When La₄CuTe₃ (P2/c, monoclinic) is calculated with r2SCAN+rVV10, the density of states at the Fermi level is 0.66 per eV per atom. We ran r²SCAN on Ba₆RhPtAg (P-31c, trigonal) and found that its density of states at the Fermi level is 0.55 per eV per atom. We ran r²SCAN on Sr₄RhAg₂ (C2/m, monoclinic) and found that its density of states at the Fermi level is 0.56 per eV per atom. When Fe₃Ni₁₂Al (P4/mmm, tetragonal) is calculated with r²SCAN, the density of states at the Fermi level is 0.52 per eV per atom. We ran r²SCAN on TiCoB (P-62m, hexagonal) and found that its density of states at the Fermi level is 0.27 per eV per atom. When Ca₂Co₁₇ (R-3m, rhombohedral) is calculated with r²SCAN, the density of states at the Fermi level is 0.71 per eV per atom. When HfNi₆Ga (P4/mmm, tetragonal) is calculated with r²SCAN, the density of states at the Fermi level is 0.55 per eV per atom. We ran r²SCAN on La₂CuN (Cmcm, orthorhombic) and found that its density of states at the Fermi level is 0.67 per eV per atom. We ran r²SCAN on CaPdCuGe2 (I-4m2) and found that its density of states at the Fermi level is 0.43 per eV per atom. We ran r²SCAN on UNi₂As₂ (P4/nmm, tetragonal) and found that its density of states at the Fermi level is 0.52 per eV per atom. We ran r2SCAN+rVV10 on Ba₃GaO (Pm-3m, cubic) and found that its density of states at the Fermi level is 0.70 per eV per atom. When Mo₃P (I-42m, tetragonal) is calculated with r²SCAN, the density of states at the Fermi level is 0.70 per eV per atom.